PET-MAD-S 1.6 (machine-learned potential) run on Ta2O5 [Pmm2], +1% biaxial strain in the (001) plane finished: energy relative to the unstrained structure = 2.643 meV/atom, mean in-plane stress σ∥ (positive = tensile) = 3.503 GPa
PBEsol run on Hf3N4 [No. 220] finished: static εr = 14.3 [observed: Hf3N4 (amorphous): static permittivity 30 (film, grown by atomic layer deposition)]
PBEsol run on Cu3Ru [No. 12] finished: density of states N(E) averaged over approximately EF ± 0.2 eV = 0.534 states/eV per atom, mean Fermi speed = 4.077 10⁵ m/s
PBE run on B2 RuSi, at 6 GPa (remark: doubtful) finished: density of states N(E) averaged over approximately EF ± 0.2 eV = 0.114 states/eV per atom